gamma-Ti3O5
functional: r2SCAN+U
energy of a vacancy of O in a face: 4.45 eV

melilite-type V2CoK2O7
functional: r2SCAN+U
energy of a vacancy of O in a face: 5.06 eV

monoclinic V2O3
functional: r2SCAN+U
energy of a vacancy of O in a face: 5.19 eV

MoCa2O4 in Pbca
functional: r2SCAN+U
energy of a vacancy of O in a face: 4.83 eV

ordered Ba0.25Ca0.75TiO3 in P4/mmm
functional: DFT-r2SCAN
energy of a vacancy of O in a face: 5.18 eV

YAP (AlYO3)
functional: DFT-r2SCAN
energy of a vacancy of O in a face: 6.51 eV

SnBaTeO6 in P312, element: O, face: (1 1 2)
functional: DFT-r2SCAN
energy of a vacancy of O in a face: 0.90 eV

V5Ba5O14 in P-3m1
functional: r2SCAN+U
energy of a vacancy of O in a face: 4.96 eV

anatase TiO2 in I41/amd
functional: r2SCAN+U
energy of a vacancy of O in a face: 4.95 eV

SnZrSrBaO6 in F-43m
functional: DFT-r2SCAN
energy of a vacancy of O in a face: 3.06 eV

wolframite-type WMgO4 in P2/c
functional: DFT-r2SCAN
energy of a vacancy of O in a face: 5.45 eV

Ba3Lu4O9 in R3
functional: DFT-r2SCAN
energy of a vacancy of O in a face: 5.53 eV

V5CuO12 in C2
functional: r2SCAN+U
energy of a vacancy of O in a face: 2.76 eV

murdochite-type MnNi6O8, element: O, u: Mn 4
functional: r2SCAN+U with 4 eV on Mn
energy of a vacancy of O in a face: 2.84 eV

Gd2MoO6 in C2/c
functional: r2SCAN+U
energy of a vacancy of O in a face: 3.05 eV

Cu2CaO4 in I41/a, element: O, face: (1 0 1)
functional: DFT-r2SCAN
energy of a vacancy of O in a face: 0.24 eV

Mo2FeKO8 in C2/c
functional: r2SCAN+U
energy of a vacancy of O in a face: 3.11 eV

TaPrO4 in P21/c
functional: DFT-r2SCAN
energy of a vacancy of O in a face: 6.38 eV

double perovskite NbLuCa2O6
functional: DFT-r2SCAN
energy of a vacancy of O in a face: 6.00 eV

TiFeO3 in P-1
functional: r2SCAN+U
energy of a vacancy of O in a face: 5.66 eV

Mn11ZnO16 in C222
functional: r2SCAN+U
energy of a vacancy of O in a face: 3.24 eV

SrCa4O5 in C2/m
functional: DFT-r2SCAN
energy of a vacancy of O in a face: 6.20 eV

Ga3LaCaO7 in P21
functional: DFT-r2SCAN
energy of a vacancy of O in a face: 3.21 eV

pyrochlore Zr2Nd2O7
functional: DFT-r2SCAN
energy of a vacancy of O in a face: 3.77 eV